DFT results

CsCuHfSe3 (space group Pnma, orthorhombic) / r2SCAN+rVV10 / shear modulus 22 GPa / Young's modulus of elasticity 56 GPa
BiIn3S6 (space group P21/m) / r2SCAN+rVV10 / mass density 5.36 g/cm3 / energy relative to competing phases 25 meV/atom / E_coh per atom 3.55 eV/atom
Ti18N11 (space group P3, trigonal), treated as non-magnetic / r2SCAN / ΔE_f -1.54 eV/atom
V5S9 (space group C2/m) / r2SCAN / mass density 3.58 g/cm3 / energy relative to competing phases 36 meV/atom / E_coh per atom 4.65 eV/atom / density of states at the Fermi level 0.31 per eV per atom
Sn2Nb2O7 (space group P2/c, monoclinic) / r2SCAN / bulk modulus B 32 GPa
TaIr2AlSb2 (102) surface (space group I-42d, tetragonal) / r2SCAN+rVV10 / surface formation energy 1.76 J m⁻²
Nb4BS4 (110) surface (space group I4/mcm, tetragonal) / r2SCAN / surface formation energy 0.01 J m⁻²
BaLaPt4 (space group F-43m, cubic), face: (1 0 0) / r2SCAN / weighted surface energy γ̄ (Wulff shape) 0.98 J m⁻² / fraction of the Wulff shape covered by the predominant {hkl} family 42 % / Wulff shape flatness 1 / crystal elongation from the Wulff construction 1 / sphericity of the Wulff shape 0.96 / 5 nm particle formation energy -0.823 eV/atom